Computed values

formula; symmetry; theory; remark; ΔHf [eV atom⁻¹]
NbAlC2; P4/mmm, tetragonal; TPSS; -; -0.17
Ca6Bi3Br2Cl; P31m; r²SCAN; -; -1.54
ordered Hg0.5Zn0.5Se0.5Te0.5; R3m, rhombohedral; LDA; -; -0.34
GeSi2O6; C222, orthorhombic; SCAN; doubtful: it includes the strain energy of another functional's geometry; -2.62
Ti2ZrMoSi4; Pm; r2SCAN+rVV10; doubtful: it includes the strain energy of another functional's geometry; -0.68
ordered PbGe2.5Si2.5; P3m1, trigonal; GGA-PBEsol; -; 0.19
ordered Cs0.5K0.5CaSb; Pmmm, orthorhombic; GGA-PBEsol; -; -0.56
PbSi5C3Ge3; P3m1, trigonal; GGA-PBEsol; -; 0.48
KScRu2O6; I-42m; SevenNet-l3i5 (machine-learned potential); -; -1.53
ScTaSb2Cl2; P2/m, monoclinic; PBE+D3(BJ); -; -0.68
SnGe2C2; R3m; PET-OMAD-S (machine-learned potential); -; 0.82
MnFeCo3Ni3; R-3m, rhombohedral; GGA-PBEsol; -; -0.01
ordered Al0.5Ga0.5N; Pmc21, orthorhombic; PET-OMat-S (machine-learned potential); -; -0.99
ordered AlP0.25Sb0.75; Cm, monoclinic; PET-OMAD-S (machine-learned potential); -; -0.18
MnFe3Ge8; C222, orthorhombic; SevenNet-0 (machine-learned potential); -; -0.09
MgZnTe2; P3m1; GGA-PBE; doubtful: it includes the strain energy of another functional's geometry; -0.65